harmonic transition-state theory on RPBE//rev-vdW-DF2 predicts that the reaction Ni(iPr-amd)2* → Ni(iPr-amd)* + iPr-amd* on Al/Ni-terminated NiAl(110) precovered with 21.9 Ni per nm² (1.64 nm² cell, iPr-amd: N,N'-diisopropylacetamidinate) (remark: may include the slab's own magnetism; the barrier may be far too high, as the path may not begin at the reactant's lowest pose; the surface itself rearranges; the program warned about an electronic state; may be too fast, as any rise to the separated fragments isn't counted) has a log10 kf(200 °C) in s⁻¹ of 7.2, a log10 kf(300 °C) in s⁻¹ of 8.0 and a log10 kf(400 °C) in s⁻¹ of 8.7.
harmonic transition-state theory on RPBE//rev-vdW-DF2 predicts that the reaction CHCCH* → CHC* + CH* on Ni/Si-terminated NiSi(111) precovered with 13.0 O per nm² (1.16 nm² cell) (remark: the surface itself rearranges; the layer rearranges into a lower form than its reference; the layer has a lower arrangement that the search missed; the barrier may be too high, as the path starts above the reactants' lowest state; counts from the reactant's rearranged layer; the top may be too high, as its layer is in a higher form than the reactant's; may include a further rebuilding of the surface) has a log10 kf(200 °C) in s⁻¹ of -12.2, a log10 kf(300 °C) in s⁻¹ of -7.8 and a log10 kf(400 °C) in s⁻¹ of -4.6.
harmonic transition-state theory on RPBE//rev-vdW-DF2 predicts that the reaction CO* → C* + O* on Si-terminated Mo3Si(110) precovered with 3.0 CO per nm² (1.35 nm² cell) has a log10 kf(200 °C) in s⁻¹ of -9.2, a log10 kf(300 °C) in s⁻¹ of -5.5, a log10 kf(400 °C) in s⁻¹ of -2.9 and a log₁₀(k_−1/s⁻¹), reverse step, per site with θ = 1 for each reacting adsorbate, T = 300 °C of 2.0.
harmonic transition-state theory on rev-vdW-DF2 predicts that the reaction Al(N(CH3)2)2(acac)* → Al(N(CH3)2)2* + acac* on Al/Cu-terminated θ-CuAl2(101) (acac: acetylacetonate) (remark: this method missed its lab check on barriers; the surface itself rearranges) has a log10 kf(200 °C) in s⁻¹ of 5.4, a log10 kf(300 °C) in s⁻¹ of 6.8, a log10 kf(400 °C) in s⁻¹ of 7.8, a log₁₀(k_−1/s⁻¹), reverse step, per site with θ = 1 for each reacting adsorbate, T = 300 °C of 10.2 and a log10 of the reactive uptake coefficient per gas-surface collision at T = 300 °C of 0.0.
harmonic transition-state theory on r²SCAN+rVV10//rev-vdW-DF2 predicts that dissociation of adsorbed Co(CH2CHCH2)(CO)3 into Co(CH2CHCH)(CO)3* and H* on the Co/Si-terminated (100) surface of CoSi at a H precoverage of 15.4 nm⁻² (1.56 nm² cell) (remark: the same calculation in rev-vdW-DF2 missed its lab check on clean surfaces' barriers; an adsorbed state may be short-lived; the slab's lower magnetic state isn't used; may be too fast, as any rise to the separated fragments isn't counted) has a log10 kf(200 °C) in s⁻¹ of 7.0, a log10 kf(300 °C) in s⁻¹ of 8.1 and a log10 kf(400 °C) in s⁻¹ of 8.9.
harmonic transition-state theory on optB88-vdW//rev-vdW-DF2 gives the reaction Ir(C2H4)2(Cp)* → Ir(C2H4)(Cp)* + C2H4* on Ir(211) precovered with 7.7 CO per nm² (1.82 nm² cell) (remark: the same calculation in rev-vdW-DF2 missed its lab check on clean surfaces' barriers; may be too fast, as any rise to the separated fragments isn't counted) a log10 kf(200 °C) in s⁻¹ of 12.6, a log10 kf(300 °C) in s⁻¹ of 12.7 and a log10 kf(400 °C) in s⁻¹ of 12.8.
harmonic transition-state theory on rev-vdW-DF2 predicts that the reaction HfH(NH2)* → Hf(NH2)* + H* on Hf/N-terminated HfN(100) (remark: this method missed its lab check on barriers) has a log10 kf(200 °C) in s⁻¹ of -0.2, a log10 kf(300 °C) in s⁻¹ of 2.2, a log10 kf(400 °C) in s⁻¹ of 3.8 and a log₁₀(k_−1/s⁻¹), reverse step, per site with θ = 1 for each reacting adsorbate, T = 300 °C of 10.4.
harmonic transition-state theory on rev-vdW-DF2 predicts that cyclo[CH2CH2CH2CHCH]* -> cyclo[CH2CH2CHCHCH]* + H* on Al-terminated Ni2Al3(10-11) (remark: this method missed its lab check on barriers) has a log10 kf(200 °C) in s⁻¹ of 4.0, a log10 kf(300 °C) in s⁻¹ of 5.6, a log10 kf(400 °C) in s⁻¹ of 6.7, a log₁₀(k_−1/s⁻¹), reverse step, per site with θ = 1 for each reacting adsorbate, T = 300 °C of 4.4 and a log10 of the reactive uptake coefficient per gas-surface collision at T = 300 °C of 0.0.
harmonic transition-state theory on rev-vdW-DF2 predicts that CH3Br(ads) → CH3(ads) + Br(ads) on clean Si-terminated ZrSi2(021), axes c < a < b (remark: this method missed its lab check on barriers) has a log10 kf(200 °C) in s⁻¹ of 6.2, a log10 kf(300 °C) in s⁻¹ of 7.4, a log10 kf(400 °C) in s⁻¹ of 8.2, a log₁₀(k_−1/s⁻¹), reverse step, per site with θ = 1 for each reacting adsorbate, T = 300 °C of -12.5 and a log10 of the reactive uptake coefficient per gas-surface collision at T = 300 °C of -3.1.
harmonic transition-state theory on optB88-vdW//rev-vdW-DF2 predicts that SiBrI(ads) → SiBr(ads) + I(ads) on tetragonal MoSi2(110) (Mo/Si termination) (remark: the same calculation in rev-vdW-DF2 missed its lab check on barriers; no saddle, as the path falls straight to the products) has a log10 kf(200 °C) in s⁻¹ of 11.7, a log10 kf(300 °C) in s⁻¹ of 11.8, a log10 kf(400 °C) in s⁻¹ of 12.0 and a log₁₀(k_−1/s⁻¹), reverse step, per site with θ = 1 for each reacting adsorbate, T = 300 °C of 10.7.
harmonic transition-state theory on optB88-vdW//rev-vdW-DF2 predicts that the reaction MoO2(acac)2* → MoO2(CH3C(O)CC(CH3)O)(acac)* + H* on Mo(110) precovered with 24.0 B per nm² (1.75 nm² cell, acac: acetylacetonate) (remark: the same calculation in rev-vdW-DF2 missed its lab check on clean surfaces' barriers; a ligand has nearly left the adsorbed molecule; the barrier may be too high, as the path starts above the reactants' lowest state; the search may have missed a lower arrangement of the layer; may be too fast, as any rise to the separated fragments isn't counted) has a log10 kf(200 °C) in s⁻¹ of -5.5, a log10 kf(300 °C) in s⁻¹ of -2.2 and a log10 kf(400 °C) in s⁻¹ of 0.1.
harmonic transition-state theory on rev-vdW-DF2 gives the dissociation of adsorbed CHCCCH into adsorbed CHCCC and H on the Al/Ru-terminated RuAl(110) surface (remark: this method missed its lab check on barriers) a log10 kf(200 °C) in s⁻¹ of 5.4, a log10 kf(300 °C) in s⁻¹ of 6.9, a log10 kf(400 °C) in s⁻¹ of 7.9, a log₁₀(k_−1/s⁻¹), reverse step, per site with θ = 1 for each reacting adsorbate, T = 300 °C of 6.9 and a log10 of the reactive uptake coefficient per gas-surface collision at T = 300 °C of 0.0.